First-principles data

Within SevenNet-0 (machine-learned potential), CoNiCu2 (Imm2) is found to have a lowest zone-center optical phonon frequency (negative if imaginary) of 109.4 cm^-1.

Al4NPAs2 (R3m, #160) was studied in PET-OMat-S (machine-learned potential), where its lowest zone-center optical phonon frequency (negative if imaginary) equals 57.29 cm^-1.